Simulation summary

LiTa4Os5 (C2/m)
functional: r2SCAN
modulus of rigidity (G): 145 GPa
Young's modulus of elasticity: 373 GPa

Au2Ti6N5 (R-3m)
functional: r2SCAN
modulus of rigidity (G): 98 GPa
Young's modulus of elasticity: 256 GPa

Cs2Pd3Te4 (Fmmm)
functional: r2SCAN+rVV10
modulus of rigidity (G): 8 GPa
Young's modulus of elasticity: 22 GPa

Ca15LaHf15AsO48 (P1)
functional: r2SCAN
modulus of rigidity (G): 93 GPa
Young's modulus of elasticity: 233 GPa